Calculated properties

Q: What does ωB97M-V without VV10//ωB97X-D3(BJ) give for gaseous NC4H8 (name: the neutral radical of the pyrrolidino ligand) (remark: not checked against measurements)?
A: The mean static electronic polarizability is 8.32 Å³.